Computed values

When the (11-20) surface of LaZnSi (space group P63/mmc) (6.3 Å film) is calculated with DFT-HSE06, the DOS within ~0.2 eV of EF is 0.464 states/eV per atom.
We ran DFT-PBEsol on a Ni8Cu3(100) slab (space group C2/m) (3.8 Å thick film) and found that its net magnetic moment μ is 0.47 μB/atom.